Calculated properties

compound; case; theory; remark; result
AlH3(N(CH3)3) adsorbed on Al-terminated RuAl(100) precovered with 16.7 O per nm²; surface cell area 1.07 nm²; rev-vdW-DF2; "the surface itself rearranges; the layer rearranges into a lower form than its reference; an adsorbed state may be short-lived; it may split as it lands; the layer has a lower arrangement that the search missed"; "aluminum–nitrogen bond length in the adsorbate 2.06 Å; carbon–nitrogen bond length in the adsorbate 1.48 Å; aluminum–hydrogen bond length in the adsorbate 1.61 Å"
Al(dmap)Cl adsorbed on Al/Ni-terminated NiAl(110); dmap: 1-dimethylamino-2-propoxide; rev-vdW-DF2; -; "aluminum–nitrogen bond length in the adsorbate 2.12 Å; max. C-N bond length (adsorbate) 1.50 Å; aluminum–chlorine bond length in the adsorbate 2.19 Å"
Al(Me-amd)(CH3)2 adsorbed on Ru(10-11); Me-amd: N,N'-dimethylacetamidinate; rev-vdW-DF2; some starts fell apart, so it may be short-lived; "aluminum–nitrogen bond length in the adsorbate 1.98 Å; max. C-N bond length (adsorbate) 1.48 Å; intramolecular C–C bond length of the adsorbed species 1.51 Å"